Crystal & Case & Theory & Shortest adsorbate–surface Cl–Mo distance (Cl of the adsorbate, Mo of the surface) [angstrom] & Elevation of the precursor's Mo above the highest non-hydrogen atom of the undisturbed layer [angstrom] & Bader net charge of the adsorbate [e] \\
\hline
Mo(110) (clean surface) & MoCl5 adsorbed on a full inhibitor layer of benzaldehyde (bound by benzaldehyde → C7H5O* + ½ H2; 2.0 per nm²), 1.54 nm² supercell & r2SCAN+rVV10 & 2.47 & 2.0 & -1.25 \\